1. otherwise clean GaP(110), reaction PH3(g) + CH3* → PH2* + CH4(g) (exchange with a surface group; the molecule's H atom bonds to the surface group's C atom, and the rest of the molecule stays on the surface) at a surface Ga atom, adsorbate on an adjacent P: H, cell area: 1.25 nm²: HSE06-D3(BJ)//r2SCAN+rVV10 (remark: not checked against measurements) barrier height ΔE‡ referenced to the adsorbed reactant state 1.17 eV, energy of the transition state with respect to the infinitely separated reactants 0.10 eV, reverse activation barrier Ea,r with respect to the adsorbed products 1.14 eV